Calculated properties

RPBE run on O diffusion along the coincidence interface of Cu(111) with C-terminated 3C-SiC(-1-1-1), commensurate 13:9 interface supercell, rotated 13.9°, SiC strained -1.4%/-1.4% (remark: the same calculation in r2SCAN missed its lab check; an idealized interface) finished: segregation energy referenced to the solute's lowest-energy site in bulk Cu (negative values favor segregation) = -1.12 eV
RPBE on r2SCAN+rVV10 geometries run on one zirconium atom on free-standing monolayer 1H-MoTe2 with one molybdenum vacancy (remark: not checked against measurements; leaving the opening costs more) finished: activation energy for penetration of the sheet from its lowest-energy site = 6.35 eV
rev-vdW-DF2 run on amorphous InGaZnO4 surface model (OH coverage = 6.9 nm⁻²), band of the umbrella of CH3 bonded to Ga (2 modes per cell) at the reacting site before the step O-GaMe2* + H2O → O-GaMe(OH)* + CH4 (earlier: GaMe3 binds at O-H and loses Me as CH4), 1.2 nm² supercell (remark: not checked against measurements; one small patch, and a learned potential made the glass) finished: IR intensity per cell from the dynamic dipole normal to the surface = 1.7 km/mol
LAK on r2SCAN geometries run on amorphous In-Zn oxide (In:Zn = 1:3), Zn atom (bonded to 4 O; 2.41 Å from the defect) at an O vacancy (charge +2; the missing O was bonded to 1 In and 3 Zn; nearest metals Zn at 2.2 Å, Zn at 2.4 Å, Zn at 2.4 Å, In at 2.6 Å and Zn at 3.1 Å) (remark: such values missed their lab check; a learned potential made the glass) finished: electric quadrupole interaction constant C_Q(⁶⁷Zn) = 47.1 MHz
r2SCAN on PBEsol geometries run on Ru in No. 194, randomly distributed substitutional Mg on Ru sites, N_defects/N_sites = 12.0/100 finished: approx. Ru share of PDOS(EF) = 100 %, approx. Mg share of PDOS(EF) = 0.0 %
r2SCAN ΔSCF run on amorphous ternary oxide containing gallium and zinc in a mole ratio of 2 to 1, Ga atom (neighbours O at 1.83, 1.85 and 1.95 Å; H at 1.52 Å; nearest metal Ga at 2.72 Å; 1.52 Å from the defect) at an O vacancy holding two H (charge 0; as two H on metals; the missing O was bonded to 3 Ga; nearest metals Ga at 1.8 Å, Ga at 2.1 Å, Ga at 2.2 Å, Zn at 3.4 Å and Ga at 3.5 Å) (remark: not checked against measurements; a learned potential made the glass) finished: EB(Ga 2p) − ⟨EB(Ga 2p, defect-free film)⟩ = -0.41 eV
TASK run on V_O–N complex near the a-Hf0.5Zr0.5O2/a-SiO2 interface, 1.2 Å into the a-Hf0.5Zr0.5O2 from interface 1 (remark: one site in one model; the defect moves or rebonds away from this site; includes a wider rearrangement of the stack; an unsure charge correction; the same calculation in HSE06 missed its lab check) finished: thermodynamic charge-state transition energy (+4/-1) measured from the valence band top of amorphous Hf0.5Zr0.5O2 = 1.74 eV
r2SCAN with HSE06 band edges run on LiNbO3-type LiTaO3, Nb on the Ta site (Nb_{Ta}), using elemental reference phases for the atomic chemical potentials (remark: not checked against measurements) finished: formation energy with the Fermi level at midgap = 0.77 eV, most stable charge state with the Fermi level at midgap = 0.00 e
r2SCAN+rVV10 run on perovskite SrHfO3 with 2 Bi for Sr and 1 Sr vacancy in 8 formula units, lowest arrangement found, stress-free, space group Pm, pseudocubic axes a ≤ b ≤ c (remark: not checked against measurements; the cell is polar, so this may be a frozen ferroelectric's response; includes local shifts around the defects) finished: ionic polarisation using formal charges = 8.4 μC cm⁻²
rev-vdW-DF2 run on C in place of one Ti atom 5.1 Å below the Si/Ti-terminated TiSi(210) surface, axes b < c < a, C relaxes off the site finished: h_C above the clean-surface top atomic plane = -6.23 Å, shift of C from its lattice site = 1.47 Å, minimum C–Si interatomic distance = 2.00 Å, minimum C–Ti interatomic distance = 2.20 Å, q_Bader(C) = -2.10 e, Δr_max (host atoms) = 0.57 Å
ωB97M-V//ωB97X-D3(BJ) run on gas-phase reaction of (acac)Rh(cod) with SiHCl3 to form Rh(SiCl3)(cod) and enolic acetylacetone, Hacac: acetylacetone (enol), acac: acetylacetonate, cod: 1,5-cyclooctadiene (remark: not checked against measurements) finished: enthalpy of the singlet transition state for step 1 of 2 relative to the separated reactants at 298 K = 22.5 kJ mol⁻¹
HSE06+D3(BJ) run on Se vacancy near the interface of a-Al2O3 on single-layer WSe2, z = 1.5 Å into the ML WSe2 from interface 2, site with 3 W nearest neighbours (remark: one site in one model; this method missed its lab check) finished: one third of the trace of the 183W hyperfine tensor A, atom with the most spin, charge state -1 = -16.7 MHz
HSE06 on r2SCAN geometries run on amorphous In-Ga-Zn-O (In:Ga:Zn = 1:3:6), O atom (bonded to 1 In, 1 Ga and 2 Zn; to 1 Ga and 2 Zn without the defect; 3.29 Å from the defect) at interstitial H (charge +1; as a hydroxyl; nearest metals Ga at 2.2 Å, Zn at 2.3 Å, Zn at 2.3 Å, Zn at 2.7 Å and Zn at 2.8 Å) (remark: such values missed their lab check; a learned potential made the glass; includes a lasting rearrangement of the glass) finished: C_Q(¹⁷O) = -2.26 MHz
PBEsol (partly with r2SCAN force constants) + T-matrix and Boltzmann transport run on zinc-blende Ge0.5Si0.5, S on the Ge site (S_{Ge}), ordered model, charge q = 0, n_def = 1×10²⁰ cm⁻³ (remark: the same calculation in r2SCAN missed its lab check; rough, as its electronic state depends on the k-points; the real, disordered material conducts heat much less well; the force constants are rough) finished: mean phonon scattering rate at 0.5 THz due solely to defect-induced IFC changes = 0.42 ns⁻¹, mean phonon scattering rate at 1 THz due solely to defect-induced IFC changes = 11 ns⁻¹, mean phonon scattering rate at 1.5 THz due solely to defect-induced IFC changes = 170 ns⁻¹, mean phonon scattering rate at 2 THz due solely to defect-induced IFC changes = 210 ns⁻¹, mean phonon scattering rate at 3 THz due solely to defect-induced IFC changes = 79 ns⁻¹, mean phonon scattering rate at 4 THz due solely to defect-induced IFC changes = 89 ns⁻¹
DD-r2SCAN run on argutite (GeO2), Hg on the Ge site (Hg_{Ge}), overall spin moment 1 μB when the defect charge is +1, 2 μB when it is 0 (remark: such barriers missed their lab check, and real ones can be far lower) finished: Eb,n (classical, CC diagram, q = +1 before capture) = 1.81 eV, nonradiative hole capture barrier in the Marcus approximation, charge state 0 before capture = 0.00 eV
ωB97M-V//r2SCAN+rVV10 run on amorphous HfOF2 model, reaction Hf(acac)2* + F* + Sn(acac)2(g) → Hf(acac)3* + SnF(acac)(g) at a top Hf atom (originally bonded to 6 F), surface unit cell of 1.39 nm² (remark: not checked against measurements; a state may be metastable; crowded by its periodic images; one site of one small amorphous model) finished: ΔE_rxn for the ligand-uptake step = -0.49 eV
r²SCAN run on an O vacancy with added 2 H near the interface of SiO2 on relaxed Si0.5Ge0.5(001), 0.0 Å into the amorphous SiO2 from interface 1 (remark: one site in one model; shallow levels aren't counted) finished: stable charge state q for EF anywhere in the Si0.5Ge0.5 band gap = 0.00 e
r²SCAN run on theta-Al2O3, Al monovacancy (V_{Al}), 4-coordinate Al site, mean Al–O bond length 1.77 Å, spin-only moments 1 μB (charge -2) and 0 μB (charge -3) (remark: an unsure charge correction; this method missed its lab check) finished: trap level Et − Ev (2-/3-) = 1.58 eV, trap depth Ec − Et (2-/3-) = 3.99 eV
HSE06-D3(BJ)//r2SCAN+rVV10 run on fluorinated beta-phase Ga2O3(010) carrying 2.9 on-top F and 8.7 bridging F per nm², etch step *GaF2 + *O + HF(g) + H2O(g) → *GaF2-F + *O-H + H2O(g) (HF splitting its H-F bond over GaF2 and O, with H2O as the proton's relay), at a site with one Ga that starts bonded to F at 1.75, F at 1.99, O at 1.87, O at 1.87 and O at 2.05 Å, 1.37 nm² cell (remark: not checked against measurements; a barrierless path may exist; a higher saddle may lie on the way; the surface is metastable, as it has a lower form) finished: activation barrier relative to the adsorbed reactants = 1.36 eV, transition-state energy relative to the separated reactants = -1.06 eV, overall activation energy (maximum energy rise from any state to any later state, desorption included) = 2.04 eV
one-shot HSE06 on r2SCAN+rVV10 orbitals and geometries run on freestanding Hf0.5Zr0.5O2 membrane with (100) faces and 8 cation layers, derived from the tetragonal P42/nmc polymorph, 1×2 periodicity, adsorbate-free, plane-by-plane Hf/Zr alternation, hkl relative to a 3.6 × 3.6 × 5.2 Å cell (remark: not checked against measurements; it may have no barrier to the lower form; only metastable) finished: specific surface energy (mean of both faces) = 1.5 J m-2, relative energy with the bulk monoclinic (P21/c) phase set to zero = 555.3 meV per cation
LC-ωPBE-D3(BJ)/SMD//B3LYP-D4 run on the aqueous cleavage of the Si-O bond of Si(CH3)(OH)2-OH (a cluster model of a low-k organosilicate) by water (helped by H3PO4), 3 further explicit waters, etchant at 1 mol/L, an alternative to the lowest path found, direct path with no adduct (remark: this method missed its lab check) finished: ΔG‡ at 25 °C (maximum rise in G from the reactants or any prior minimum) = 86.1 kJ mol⁻¹
binary-encounter-Bethe (BEB) theory on G0W0 levels//ωB97X-D3(BJ) run on gaseous PCl2Br, name: bromodichlorophosphine (remark: not checked against measurements) finished: electron-impact ionisation rate coefficient for Maxwellian electrons at kT = 2 eV = 3.4e-16 m³/s, electron-impact ionisation rate coefficient for Maxwellian electrons at kT = 3 eV = 3.1e-15 m³/s, electron-impact ionisation rate coefficient for Maxwellian electrons at kT = 5 eV = 2.1e-14 m³/s, electron-impact ionisation rate coefficient for Maxwellian electrons at kT = 10 eV = 1.1e-13 m³/s
r2SCAN+rVV10 run on Ca-doped wurtzite ZnO with Ca on 25% of cation sites, (0001) film, -2% biaxial strain, one Zn36Ca12O48 SQS finished: cell volume per cation = 25.28 Å^3, c/a = 1.620, average internal cell parameter u, in units of c = 0.3800, average in-plane normal stress, (σ1 + σ2)/2, tension positive = -2.7 GPa
r²SCAN run on rhombohedral BaTiO3 in R3m, Cd on Ba's site finished: shortest Cd–O separation, defect charge +2 = 2.28 Å, cadmium displacement from the lattice site in the +2 charge state = 0.50 Å, shortest Cd–O separation, defect charge 0 = 2.33 Å, cadmium displacement from the lattice site in the 0 charge state = 0.53 Å
RPBE on r2SCAN geometries run on HfN in No. 225, vacancy-assisted Sb migration, N-site substitutional–vacancy pair, vacancy also on the N site (remark: not checked against measurements) finished: solute–vacancy binding energy (positive = attractive) = 0.33 eV
r2SCAN on r2SCAN+rVV10 geometries run on free-standing (001) slab of antipolar orthorhombic (Pbca) HfO2 with 6 cation layers, indexed using lattice constants 10.0 × 5.2 × 5.0 Å, uncoated, 1 V_O and 2 Hf-site Al per lateral cell of 52 Å², dopants confined to the second cation plane from the top (remark: not checked against measurements; includes a move of the O vacancy to the surface) finished: Al solution energy referenced to α-Al2O3 and m-HfO2 = 0.410 eV per Al, dopant-induced shift in the vacuum-level step ΔE_vac (dopant side minus far side) = 1.09 eV
rev-vdW-DF2 run on (101) face of α-cristobalite SiO2 bearing 2.4 –OSi(CH3)3 and 2.4 –OH groups per square nanometer, band of the symmetric C-H stretch of CH3 bonded to Si (the lower in wavenumber of 2 such; one mode per cell) at the reacting site after the step O-H* + HfCl4 → O-HfCl3* + HCl, 1.6 nm² supercell (remark: not checked against measurements; one of several forms of this termination; the product may have lower forms) finished: IR intensity per cell from the dynamic dipole normal to the surface = 0.2 km/mol
PBEsol on HSE06 geometries run on zinc-blende GaAs in F-43m, As on Ga's site next to B on Ga's site, charge +1, spin 1/2, about Cs symmetry, nucleus: As with 4 As at 2.49 to 2.65 Å, part of the defect, 2.65 Å from the atom with the most spin finished: quadrupole coupling constant e²qQ/h of ⁷⁵As = -13.3 MHz, N↑ − N↓ in the atom's Voronoi cell = 0.090 electrons
r2SCAN ΔSCF on r2SCAN+rVV10 geometries run on hydroxylated m-ZrO2(-111) at a bridging OH coverage of 4.5 nm⁻², N atom (bonded to 2 C and Zr, and to Zr of the surface; one of 2 alike) of intact adsorbed Zr(NMe2)4, surface coverage 0.75 nm⁻² (remark: its lab check passed, but had no case like this; a bond of the surface opens) finished: N 1s BE (vs. E_vac of the adsorbate-free surface, one-point calibration to experiment) = 402.39 eV
ωB97M-V/C-PCM//B3LYP-D4 run on H3PO4-induced splitting of Si(OSiH3)F2-OSiH3 (SiO2 model cluster) at its Si–O bond with H3O⁺ as co-reactant under aqueous conditions, 3 extra explicit H2O, [preassociated etchant] = 1 M, associative mechanism (remark: this method missed its lab check) finished: ΔG of the product complex vs. separated reactants (25 °C) = 56.5 kJ mol⁻¹
LAK ΔSCF on r2SCAN geometries run on amorphous Ga-Zn oxide (Ga:Zn = 1:1), Ga atom (with a share of the trapped electrons; neighbours O at 1.89 and 1.96 Å; H at 1.64 Å; nearest metal Ga at 2.49 Å; 1.23 Å from the defect) at an O vacancy holding one H (charge -1; as H on metal; the missing O was bonded to 2 Ga and 1 Zn; nearest metals Ga at 1.2 Å, Ga at 1.8 Å, Zn at 2.1 Å, Ga at 3.4 Å and Ga at 3.7 Å) (remark: not checked against measurements; a learned potential made the glass; metals trap two of the electrons; without the cell's charged background, about 0.2 eV higher per unit of positive charge) finished: EB(Ga 2p) − ⟨EB(Ga 2p, defect-free film)⟩ = -0.22 eV
ωB97M-V//ωB97X-D3(BJ) run on the gas-phase oxidative addition Mo(EtCp)2 + CH3OH → MoH(CH3O)(EtCp)2 finished: Eckart transmission coefficient at 100 °C for the highest-energy transition state of the singlet path = 3.7, Eckart transmission coefficient at 200 °C for the highest-energy transition state of the singlet path = 2.2, Eckart transmission coefficient at 300 °C for the highest-energy transition state of the singlet path = 1.7, Eckart transmission coefficient at 400 °C for the highest-energy transition state of the singlet path = 1.4